Computed values

We ran r2SCAN+rVV10 on one H2O molecule in a-SiO$_2$ with OH:Si = 1:6 (Si$_{36}$O$_{75}$H$_6$ cell) (at the minimum-energy site of one simulation cell, centre 2.41 Å from the closest atom of the guest-free glass, closest contact O···H = 1.65 Å) (remark: not checked against measurements; the glass is a bond-switching model) and found that its binding energy of the dissolved species in the host (free gas as zero, negative if bound) is -0.84 eV and its zero-point correction to the dissolution energy is 0.11 eV.

When an isolated neutral Nb–Cd atom pair (energies in the center-of-mass system, collision at zero impact parameter, lowest state found) is calculated with scalar-relativistic MP2 (remark: not checked against measurements; less sure, as one determinant describes the pair poorly), the classical turning point at 1 eV is 2.240 Å.

We ran r2SCAN+rVV10 on the reaction Ga(CH3)3(g) → Ga(CH3)2* + CH3* (dissociative adsorption) at two atoms of one trimer (bare As and bare As) on clean GaAs(111)B-2×2 (1.66 nm² cell) (remark: this method missed its lab check on barriers; other bonds change too) and found that its reverse reaction barrier is 0.70 eV.

When the C11b MoSi2(110) / C11b WSi2(110) junction (stack given from the bottom up, maximum strain 0.2%, parallel close-packed rows) is calculated with r²SCAN (remark: this method missed its lab check; an idealized interface), the adhesion work W$_a$ of WSi$_2$ on underlying MoSi$_2$ is 4.70 J/m^2.

When the gas-phase reaction AlCl2(NEtMe) → AlCl2(NHMe) + C2H4 is calculated with CCSD(T)//PBE0-D3(BJ) (remark: not checked against measurements), the reaction enthalpy at 298 K is 73.3 kJ/mol.

When the aqueous cleavage of the Si-O bond of Si(OSi(OH)3)F2-OSi(OH)3 (a cluster model of SiO2) by water (pure water, 3 explicit water molecules added, via the associative pathway) is calculated with ωB97M-V/SMD//B3LYP-D4 (remark: this method missed its lab check), the relative electronic energy of the pre-reactive complex (separated reactants set to zero) is -59.4 kJ/mol, the electronic energy ΔE of the first TS (formation of the silicon-oxygen bond) with the isolated reactants as zero is -38.8 kJ/mol, the electronic energy of intermediate 1 (adduct) referenced to the infinitely separated reactants is -52.6 kJ/mol, the ΔE$_{elec}$ of the H-transfer transition state TS2 vs. separated reactants is -29.4 kJ/mol, the electronic energy ΔE of intermediate 2 (adduct) referenced to the free reactants is -34.6 kJ/mol and the electronic energy of the third transition state (Si–O bond breaking with hydrogen transfer) with respect to the isolated reactants is -17.5 kJ/mol.

We ran transition-state theory with Eckart tunneling on ωB97M-V//ωB97X-D3(BJ) on the gas-phase ligand exchange SiH(CH3)3 + BH3 → SiH2(CH3)2 + BH2CH3 (remark: not checked against measurements) and found that its log10 of the reaction efficiency k/k$_{coll}$ at 100 °C in the high-pressure limit is -11.3, its log10 of the reaction efficiency k/k$_{coll}$ at 200 °C in the high-pressure limit is -9.9, its log10 of the reaction efficiency k/k$_{coll}$ at 300 °C in the high-pressure limit is -9.0 and its log10 of the reaction efficiency k/k$_{coll}$ at 400 °C in the high-pressure limit is -8.4.

When the AbbA BcA stacking configuration of the parallel PtS$_2$-on-GaS bilayer (stacking notation starts at the bottom, capitals mark anions, common in-plane lattice imposed on the layers) is calculated with r2SCAN+rVV10 (remark: not checked against measurements), the vertical distance between the nearest atomic planes of adjacent layers is 3.060 Å, the potential step ΔV (upper minus lower vacuum) is -195.7 mV, the in-plane rigid-layer mode frequency is 17.7 cm^-1, the out-of-plane rigid-layer mode frequency is 28.9 cm^-1 and the electron transfer between the layers (positive when the upper layer gains electrons) is 5.87 ×10¹² cm⁻².

We ran r2SCAN+rVV10 on a free-standing (100) film of 2 cation layers cut from body-centred tetragonal (P42/mnm) AlN (indices in the a, b, c = 5.3, 5.3, 3.1 Å setting, adsorbate-free) (remark: not checked against measurements; the film left that phase as it relaxed, and what it became depends on the search; the k-mesh can miss a band edge) and found that its ionization energy averaged over both surfaces is 5.95 eV, its electron affinity χ (two-surface average) is 1.47 eV and its theoretical energy band gap (counting any surface states) is 4.47 eV.

When initially unpassivated InP(110) with fluorine adsorbed to an areal density of 2.7 atoms/nm² (simulation cell with a 1.47 nm² cross-section parallel to the surface) is calculated with r2SCAN+rVV10 (remark: a rebuilt layer, which a real surface needn't reach; from a provisional projection), the avg. ICOHP (In–P back bonds, intact), before modification, surface In binding 1 added F is -4.35 eV and the post-modification mean ICOHP of surviving back bonds to P at surface In bonded to 1 added F is -4.76 eV.

When the reaction O-Zr(NEtMe)3* + NH3 → O-Zr(NH2)(NEtMe)2* + HNEtMe (co-reactant's ligand exchange; following O-H* + Zr(NEtMe)4 → O-Zr(NEtMe)3* + HNEtMe; the grafted Zr is bonded to one O and one OH of the surface) on hydroxylated (101) surface of α-cristobalite SiO$_2$, 4.9 OH nm⁻², all single silanols (cell cross-section 1.63 nm² parallel to the surface) is calculated with transition-state theory on HSE06-D3(BJ)//r2SCAN+rVV10 (remark: r2SCAN+rVV10 missed its lab check on barriers; a lower path may exist; the products lie above the transition state), the log10 of the rate constant in s⁻¹ from the adsorbed state at 300 °C is 7.6 and the log10 of the rate constant in s⁻¹ from the adsorbed state at 400 °C is 8.3.

We ran RPBE//rev-vdW-DF2 on the H-elimination step cyclo[CH$_2$CH$_2$CH$_2$CH$_2$CHCH]* → cyclo[CH$_2$CH$_2$CH$_2$CHCHCH]* + H* on an Ru(0001) slab and found that its E$_{TS}$ − E$_{IS}$, with the adsorbed reactant as initial state is 0.22 eV and its transition-state level on the energy profile, with the gas-phase reactant as zero is 0.31 eV.